DFT results

Compound, Symmetry, Case, Theory, Remark, Result
BaMgCu2, R-3m, "(11-20) surface, 4.5 Å film", r2SCAN+SOC, doubtful, work function 2.94 eV
Pd8InAl2, C2/m, -, HSE06, -, calculated band gap 0.00 eV